Within BLYP, a neutral Au-on-Mg antisite defect (site 1 of 2) in tetragonal Mg3Au12In intermetallic in P4/mmm, #123 (pure-element reservoirs, 32-atom supercell) (remark: doubtful: it includes the strain energy of another functional's geometry) is found to have an E_form of 1.87 eV.

Within SOGGA, a (001) slab of orthorhombic Cu2InSn intermetallic in Pmmn, #59 (film 21.3 angstroms in thickness) is found to have a DOS within ~0.2 eV of E_F of 0.380 states/eV per atom.